First-principles data

With SCAN, we obtain for hexagonal Cu2Pd3Sr (space group P6/mmm) (at the lattice parameters of SrPd3Au2) a density of states within about 0.2 eV of the Fermi level of 0.360 states/eV per atom.

With MACE-MPA-0 (machine-learned potential), we obtain for cubic Nb2SrBaO6 (space group Fm-3m) a bulk modulus of 163 GPa.